Calculations on a free-standing (11-20)-cut membrane of corundum-structured Al2O3 (R-3c) comprising 6 cationic layers (Miller indices referred to a 4.8 × 4.8 × 13.0 Å cell, 5 H2O adsorbed per 36 Å² surface cell on each side) with r²SCAN+rVV10 (remark: not checked against measurements) yield a mean bond length of OH bound to 3 cations (at the surface) of 1.95 Å, a mean Bader charge of OH bound to 3 cations (at the surface) of -0.88 e and a mean Bader charge of H2O bound to no cations (at the surface) of 0.00 e.
Calculations on the gas-phase dissociative ionization e⁻ + SnMe3Et → SnMe2Et⁺ + CH3 + 2 e⁻ with r²SCAN-D4//ωB97X-D3(BJ) (remark: not checked against measurements) yield a thermochemical threshold energy at 0 K of 9.01 eV.
With LDA, we obtain for (Ca, O)-codoped Al0.67Sc0.33N in the layered hexagonal structure (buckling fixed at zero, 2.08% cation and 2.08% anion substitution, respectively) (cell and ions relaxed to zero stress, single Al31Sc16CaN47O SQS cell) (remark: not checked against measurements) an energy relative to the wurtzite phase of 35.7 meV per formula unit.
Calculations on the vacancy-H pair (Va_O–H_i) in bixbyite In2O3 (charge +1, atom: In with 5 O at 2.10 to 2.18 Å, 2.4 Å from the defect) with HSE06 ΔSCF on r²SCAN geometries (remark: such values missed their lab check, which had only other elements; the H fills the vacancy) yield a core-level In 3d binding-energy shift (relative to the same site in the perfect crystal) of 0.65 eV and a core-level In 3d binding-energy shift (relative to the mean over In's sites in the perfect crystal) of 0.66 eV.
Calculations on the reaction Mo((CH3)3CN)2(N(CH3)2)2* → Mo(CH3C(CH2)(CH3)N)((CH3)3CN)(N(CH3)2)2* + H* on Si-terminated hexagonal MoSi2(10-11) with harmonic transition-state theory on RPBE//rev-vdW-DF2 (remark: a lower path, on which other bonds change too, may exist; the reactant is unbound in this method, so this means little) yield a log10 of the forward rate constant in s⁻¹ (200 °C) of -8.0, a log10 of the forward rate constant in s⁻¹ (300 °C) of -4.4 and a log10 of the forward rate constant in s⁻¹ (400 °C) of -1.8.
With RPBE//r²SCAN+rVV10, we obtain for the etch step (*O)3SiCl + HF(g) → (*O)2SiClF + *OH (HF breaking the Si-O back bond) on noncrystalline SiO2 surface with 4.1 OH per 100 Å² (four-coordinate Si site, Si-O = 1.61/1.63/1.64 Å and Si-Cl = 2.01 Å in the initial state, 1.64 Å bond dissociates, 1.45 nm² periodic cell) (remark: not checked against measurements; one patch of a glass that a learned potential made; one site of one small amorphous model; the surface is metastable, as it has a lower form) an adsorption energy before reaction (negative if bound) of -0.35 eV, a reaction energy (from the separated reactants to the product) of -1.17 eV and a reaction energy (from the separated reactants to the product, at the best site found) of -1.72 eV.
Calculations on gaseous WCl5(OH2) (name: aquapentachlorotungsten) with binary-encounter-Bethe (BEB) theory on Hartree-Fock orbitals with an ωB97M-V threshold (remark: not checked against measurements; its ionization threshold is unsure; Hartree-Fock's electronic state may differ from DFT's) yield a peak total electron-impact ionization cross section of 21.1 Å² and an electron energy at the peak of the ionization cross section of 74 eV.
With scalar-relativistic ωB97M-V, we obtain for an isolated system of one neutral helium atom and one neutral nitrogen atom (most stable electronic state found, E = 0 for the dissociated atoms) (remark: not checked against measurements) an interaction energy (0.25 Å apart) of 264.1 eV, an interaction energy (0.3 Å apart) of 176.4 eV, an interaction energy (0.35 Å apart) of 120.1 eV, an interaction energy (0.4 Å apart) of 83.04 eV, an interaction energy (0.45 Å apart) of 58.12 eV and an interaction energy (0.5 Å apart) of 41.17 eV.
With rev-vdW-DF2, we obtain for the elementary step cyclo-CH(SiI3)CHCHCHCH* → (Cp)* + SiI3* on the Si termination of PtSi(011) (cell axes b < a < c) a Si-C distance in the transition state (breaking bond) of 2.78 Å, a magnitude of the transition state's imaginary frequency (rigid slab) of 41 cm-1, a net Bader charge on the adsorbate in the transition state of -1.08 e and a zero-point correction to the forward barrier of -0.08 eV.
With PBEsol, we obtain for orthorhombic Pca2_1 Hf0.5Zr0.5O2 doped with Ge on 3.12% of the cation sites, with uncompensated vacancies on 1.56% of the O sites (at zero stress, one Zr16Hf15GeO63 SQS realization, spatially uniform switching, roles of polar and spacer layers exchanged) (remark: not checked against measurements; another path to the same state is lower) a switching barrier of 99.6 meV per formula unit.
Calculations on the reaction cyclo[C(CH2)CHCHCHCH]* + O* → cyclo[C(CH)CHCHCHCH]* + OH* on Ir(111) with r²SCAN+rVV10//rev-vdW-DF2 (remark: the same calculation in rev-vdW-DF2 missed its lab check) yield an activation barrier from the separately adsorbed reactants of 1.65 eV.
Calculations on the N-H pair (N_Te–H_i) in ZnTe (charge 0, C3v symmetry, local vibrational mode: the highest of 5, mainly a stretch of N-H) with r2SCAN yield a harmonic wavenumber of 3347 cm-1, a harmonic wavenumber (64-site cell, one k-point) of 3360 cm-1, a harmonic wavenumber (D in place of the defect's H) of 2443 cm-1 and a harmonic wavenumber (¹⁵N in place of ¹⁴N at the defect's N) of 3340 cm-1.
With rev-vdW-DF2, we obtain for HCOOH on Cl-precovered Mo(110) (8.9 Cl/nm²) (A = 1.12 nm²) a net Bader charge on the adsorbate of -0.02 e, a work function change on adsorption of -0.15 eV and a highest harmonic wavenumber of the adsorbate of 3474 cm-1.
With ωB97M-V//ωB97X-D3(BJ), we obtain for the gas-phase dissociative electron attachment e⁻ + CFCl2 → CFCl + Cl⁻ (remark: not checked against measurements) a thermochemical threshold energy at 0 K of -1.10 eV.
With detailed balance with unit sticking on r²SCAN+rVV10//rev-vdW-DF2, we obtain for CH3CH2CH2CH3 adsorbed on Si-terminated NbSi2(10-12) (remark: the same calculation in rev-vdW-DF2 missed its lab check on binding energies) a log10 of the desorption rate constant in s⁻¹ (200 °C) of 11.6, a log10 of the desorption rate constant in s⁻¹ (300 °C) of 12.1 and a log10 of the desorption rate constant in s⁻¹ (400 °C) of 12.5.
With r²SCAN-D4//ωB97X-D3(BJ), we obtain for the gas-phase dissociative electron attachment e⁻ + Ru(cod) → Ru⁻ + cod (cod: 1,5-cyclooctadiene) (remark: not checked against measurements; an atom's spin-orbit lowering may be too small) a thermochemical threshold energy at 0 K of 2.45 eV.